* OH-covered monoclinic HfO₂(-111) (2.3 terminal OH nm⁻², 2.3 bridging OH nm⁻²), band of the Hf-O stretch of OH bonded to Hf (mixed with the torsion of OH bonded to Hf; one mode per cell) at the reacting site before the step O-H* + SiMe2(NMe2)2 → O-SiMe2(NMe2)* + HNMe2, 1.3 nm² cell: r2SCAN+rVV10 share of the named motion in the band 75 %
* (101)-oriented alpha-cristobalite SiO₂ with 4.9 Q3 Si-OH surface sites per nm², band of the rock of CH3 bonded to N (mixed with the antisymmetric N-C stretch of CH3 bonded to N; the 2nd highest in wavenumber of 3 such; one mode per cell) at the reacting site before the step O-Hf(C5H5)(NMe2)(OH)* + H2O → O-Hf(C5H5)(OH)2* + HNMe2 (earlier: HfCp(NMe2)3 binds at O-H and loses NMe2 as HNMe2, then H2O replaces the grafted group's NMe2 with OH, releasing HNMe2), 1.6 nm² cell: r2SCAN+rVV10 share of the named motion in the band 72 %
* clean Ir(111), band of the bend of CH bonded to two C and Ru (mixed with the C-C stretch of CH bonded to two C and Ru; the 4th highest in wavenumber of 6 such; 2 modes per cell) at the reacting site after the step RuCp2 → Ru(C5H5)* + C5H5*, 1.0 nm² cell: r2SCAN+rVV10 (remark: the product may have lower forms) share of the named motion in the band 54 %
* amorphous InGaZnO4 with 6.9 OH per nm², band of the rock of CH3 bonded to C (mixed with the twist of CH2 bonded to C and Zn; the lower in wavenumber of 2 such; 2 modes per cell) at the reacting site before the step O-H* + O-ZnEt* → (O)2Zn* + C2H6 (earlier: ZnEt2 binds at O-H and loses Et as C2H6), 1.2 nm² cell: r2SCAN+rVV10 (remark: one small patch, and a learned potential made the glass) share of the named motion in the band 46 %